Computed values

bare Ru(0001) slab, reaction SiMe3(NHSiMe3) → Si2C5H16N* + CH3* (SiMe3(NHSiMe3) = hexamethyldisilazane), simulation cell cross-section 1.01 nm²; r2SCAN+rVV10; Si–C separation at the saddle point for the bond that breaks 1.98 angstrom; lower limit of the transition-state imaginary frequency 174 cm^-1
4H-SiC(000-1):H, reaction SiH2(g) + H* → SiH3* (insertion in a surface bond) at a surface C atom, periodic surface cell, 0.98 nm²; r2SCAN+rVV10; R(Si-C) in the transition-state geometry, new bond 2.26 angstrom; R(Si-H) in the transition-state geometry, new bond 1.53 angstrom; R(C-H) in the transition-state geometry, bond broken 1.47 angstrom; lower bound on the TS imaginary frequency 1071 cm^-1